Simulation summary

Calculations on orthorhombic Na3Br2Cl (space group #63) with r2SCAN meta-GGA yield a lowest zone-center optical phonon frequency (negative if imaginary) of 76.83 cm-1, an orientationally averaged electronic relative permittivity εr,∞ of 2.619 and an isotropically averaged refractive index n(λ → ∞) of 1.618.

Calculations on cubic MgTi2O4 (+2% (110) biaxial strain) with GFN1-xTB (tight binding) (remark: without LO-TO splitting) yield an ω_max(Γ) of 537 cm-1.

Calculations on rhombohedral Hf2CTe (space group #166) with PET-MAD-S 1.6 (machine-learned potential) yield an elastic constant C44 of 97.77 GPa, a Poisson's ratio (Voigt–Reuss–Hill average) of 0.204, an aggregate compressional wave velocity VP of 4.836 km s⁻¹, a speed of sound (shear waves, polycrystal) of 2.947 km s⁻¹ and an elastic-constant Debye temperature TD of 372.6 K.

Calculations on tetragonal Nb3Ru4Al (space group #139) with HISS yield a volume of 14.8 Å³ per atom.

With r2SCAN meta-GGA, we obtain for tetragonal ZnInAlTe4 (space group #82) a harmonic average of the effective mass of holes over crystal directions of 0.296 m₀.

With DFT-LDA, we obtain for rhombohedral ordered SrS0.5Se0.5 (space group #166) a formation energy per atom of -2.37 eV/atom.

Calculations on WMoSi2 (space group P4mm) with PBEsol+DMFT yield a largest lasting magnetic moment of any d shell in the paramagnetic regime of 0.057 μ_B, a largest instantaneous d-shell magnetic moment of 1.704 μ_B and a mass enhancement m*/m of 1.040.

With r2SCAN meta-GGA, we obtain for orthorhombic Ca2ScC3 (space group #71) a volume of 16.8 Å³ per atom.

Calculations on tetragonal Ti3RuZn4 (space group #123) with DFT (PBEsol) yield a density of states within about 0.2 eV of the Fermi energy of 0.874 states/eV per atom.

Calculations on trigonal LaAgCdSb2 (space group #156) (under 3 GPa pressure) with HSE06 hybrid DFT yield an a-axis lattice constant of 4.624 Å, a unit-cell parameter c of 7.383 Å, a calculated density of 7.322 g/cm³, an average nearest-neighbor distance of 2.887 Å, a shortest center-to-vertex distance in the Cd coordination polyhedron of 2.826 Å and a longest Cd bond length in the first coordination shell of 2.848 Å.

Calculations on Rh4S3OCl4 (space group P3m1) with HSE06 hybrid DFT yield a calculated minimum direct band gap of 2.353 eV.

With HSE06 hybrid DFT, we obtain for RuPt (space group P4/mmm) (+4.5% shear strain between [100] and [001]) (remark: without LO-TO splitting) an ω_max(Γ) of 220 cm-1.

Calculations on cubic Be4Se3O (space group #215) (uniaxial [110] strain of -1%) with DFT (PBEsol) yield a volume of 13.9 Å³ per atom.

Calculations on CaHg2Sb2 (space group P-3m1) with DFT-LDA yield a calculated band gap Eg of 0.00 eV.

Calculations on cubic YGaF6 (space group #225) with DFT (PBEsol) (remark: doubtful) yield a harmonic average of the effective mass of holes over crystal directions of 3.795 m₀.

With DFT (PBEsol), we obtain for GeSe2 (space group Pa-3) a volume of 24.2 Å³ per atom.